First-principles data

Crystal, Space group, System, Functional, Result
Al₂Pt, Fm3̄m, "oxygen at an interstitial site, another low site, O next to 3 Al, host Pt displaced off the lattice sites, 1.15 Å from the nearest ideal Pt site", r²SCAN, "O vibrational energy ħω (lowest of three modes, frozen host lattice) 33 meV; second-lowest of the three local vibrational mode energies of O (host atoms fixed) 57 meV; highest vibrational mode energy ħω of O (host atoms fixed) 60 meV"
Ta₄N₅, I4/m, "diffusion of interstitial oxygen, at the highest saddle for diffusion in three dimensions, O next to 3 Ta and 4 N, host N displaced off the lattice sites", r²SCAN, "lower vibrational energy ħω of O perpendicular to the migration path (host atoms fixed) 79 meV; ħω of O (stiffer of two modes perpendicular to the path, fixed host) 101 meV"